Simulation summary

With DFT-r2SCAN, we obtain for the H-Se pair (H_i–Se_Si) in elemental silicon-I (charge +1, C3v symmetry, local vibrational mode: the 2nd highest of 2, a bend or wag of H across its bond to Si, 2-fold degenerate) a KE(defect H)/KE(mode) of 0.98. Calculations on the Cu-Si pair (Cu_i–Si_Hf) in monoclinic hafnium(IV) oxide (charge -1, C1 symmetry, local vibrational mode: the highest of 2, mainly a stretch of O-Si) with DFT-r2SCAN (remark: may lie within the host's longitudinal optical band) yield a fraction of the mode's kinetic energy on an O atom 1.68 Å from the defect's Si (larger fraction of 2 such atoms) of 0.61, a KE(defect Si)/KE(mode) of 0.17, a KE(O)/KE(mode) for O at 1.68 Å from defect Si (lower ratio of 2 such atoms) of 0.06 and a squared amplitude of the normalised mass-weighted eigenvector on one O atom at a distance of 1.73 Å from the defect Si of 0.03. Calculations on Al on Si's site next to interstitial C in 4H-SiC (space group P63mc) (4H polytype, charge 0, Cs symmetry, local vibrational mode: the highest of 2, mainly a stretch of C-C) with DFT-r2SCAN yield a KE(defect C)/KE(mode) of 0.50, a fractional contribution to the mode kinetic energy from one C neighbor 1.29 Å from the defect's C of 0.50 and an inclination to the c axis of the motion of the carbon atom in the defect of 86 degrees. Calculations on the H-C pair (H_i–C_Si) in alpha-quartz silicon(IV) oxide (charge -1, C1 symmetry, local vibrational mode: the 5th highest of 6, mainly a stretch of O-C, in a phonon gap) with DFT-r2SCAN yield a squared amplitude of the normalised mass-weighted eigenvector on one O atom at a distance of 1.41 Å from the defect C of 0.37, a KE(defect C)/KE(mode) of 0.29, a fraction of the mode's kinetic energy on an O atom 1.40 Å from the defect's C (larger fraction of 2 such atoms) of 0.04, a KE(O)/KE(mode) for O at 1.40 Å from defect C (lower ratio of 2 such atoms) of 0.04 and an inclination to the c axis of the motion of the carbon atom in the defect of 45 degrees. Calculations on the P-As pair (P_N–As_N) in α-gallium mononitride (charge +2, C1 symmetry, local vibrational mode: the highest of 2, in a phonon gap) with DFT-r2SCAN yield a KE(defect P)/KE(mode) of 0.74, a higher of the kinetic energy distribution (KED) fractions for the 2 gallium atoms 2.25 Å from the defect's phosphorus of 0.13, a kinetic energy fraction of the mode localized on the smaller contributor of the 2 Ga neighbors at 2.25 Å from the defect P of 0.04, a kinetic energy fraction of the mode localized on a Ga neighbor at 2.26 Å from the defect P of 0.03 and an inclination to the c axis of the motion of the phosphorus atom in the defect of 62 degrees.